DFT results

[LAK] GdVO4 (#141): stiffness matrix element C33 = 307 GPa, stiffness matrix element C44 = 46.6 GPa, stiffness matrix element C66 = 17.0 GPa
[G0W0 from PBE] defect chalcopyrite ZnGa2S4 (#82), on the r2SCAN structure: calculated electronic band gap = 3.70 eV
[r2SCAN-L] rutile FeF2 (P42/mnm): formation enthalpy = -2.14 eV per atom; vs experiment: formation enthalpy = -703 kJ/mol (298 K)
[revPBE] smithsonite (ZnCO3) (R-3c): polycrystalline shear modulus G = 41.0 GPa, orientation-averaged Young's modulus = 108 GPa, orientation-averaged Poisson's ratio = 0.322, stiffness matrix element C11 = 199 GPa, stiffness matrix element C12 = 97.1 GPa, stiffness matrix element C13 = 57.0 GPa